DFT results

OFR2 run on Al3SbAs2 (Cmcm) finished: DOS near EF (about ±0.4 eV) = 0.295 states/eV per atom, AlAs–AlSb mixing energy (P63/mmc endmembers as reference) = 17.90 meV per atom
GGA-PBEsol run on hcp Al (P63/mmc), Au substituting for Al, 1 in 36 (remark: doubtful) finished: DOS near EF (about ±0.4 eV) = 0.382 states/eV per atom